Calculated properties

We ran rev-vdW-DF2 on a two-dimensional (2D) nanosheet of SSeW (P3̄m1) (1 monolayer) (remark: doubtful) and found that its electron band mass is 0.35 mₑ.